Calculated properties

CoLiPtS4 (Imma)
functional: r²SCAN
calculated lowest direct energy gap with spin–orbit effects: 1.23 eV

AlLi3Sb2 (Ibam)
functional: r²SCAN
effective electron mass in the b direction: 0.28 m_0
effective mass of electrons along the crystallographic a axis: 0.41 m_0
c-axis electron effective mass: 0.48 m_0

GaInMg4Pt2 (P-6m2)
functional: r²SCAN
ρλ figure of merit along the worst transport axis: 25.6 ×10⁻¹⁶ Ω m²

Sc3PdN (Pm-3m)
functional: r²SCAN
average QTAIM charge of Sc: 1.55 e
average QTAIM charge of Pd: -2.64 e
average QTAIM charge of N: -2.02 e